- bcc iron (Im$\bar{3}$m, no. 229), +3% biaxial strain in the (111) plane: PET-OMat-S (machine-learned potential) strain energy per atom 18.11 meV/atom, ⟨σ$_∥$⟩ (tension positive) 8.352 GPa
- Bi2Sb2S3Te3 (Cm): MACE-MPA-0+D3(BJ) (machine-learned potential) E$_f$ -0.26 eV per atom
- WSi2 (Fm-3m): PW91 calculated band gap 0.00 eV; vs expt.: WSi2 (hexagonal, P6222): band gap = 0.4 eV (film, resistivity vs temperature)
- AlB$_3$N$_4$ (Imm2, no. 44), at 4 GPa: PBE+D3(BJ) unit-cell parameter a 2.627 Å, cell length b 11.68 Å, lattice parameter c 4.697 Å, density ρ 2.660 g/cc, ⟨d$_{NN}$⟩ 1.494 Å, shortest B–X distance (X in the first shell) 1.362 Å